DFT results

[r²SCAN ΔSCF on HSE06 geometries] SiO2 layer on the (110) surface of silicon, Si atom (bonded to 1 H at 1.60 Å, 1 O at 1.61 Å and 2 Si at 2.34 to 2.38 Å; bonded to the added H; 1.0 Å into the Si from the interface) at interstitial H (charge +1; 1.3 Å into the Si from the interface) in a stack (remark: atoms' shifts narrowly missed their lab check; one small model of the interface; a final state kept from drawing electrons into an empty level; the frozen core made Si's shifts 12% too large in test molecules): Si 2p binding energy shift with respect to the same atom without the defect = 1.26 eV
[PBEsol ΔSCF on HSE06 geometries] SiO2/4H-SiC(1-100) interface, Si atom (bonded to 4 O at 1.58 to 1.84 Å; 3.2 Å from the defect's centre; 5.9 Å into the amorphous SiO2 from the other interface) at an O vacancy (charge +2; 4.6 Å into the amorphous SiO2 from the interface) in a stack (remark: atoms' shifts narrowly missed their lab check; one small model of the interface; atoms move off their sites; a final state kept from drawing electrons into an empty level; the frozen core made Si's shifts 12% too large in test molecules; not converged with the cell's size): Si 2p binding energy shift with respect to the same atom without the defect = 1.49 eV, ΔE_B^initial(Si 2p) vs. the same atom without the defect = 1.52 eV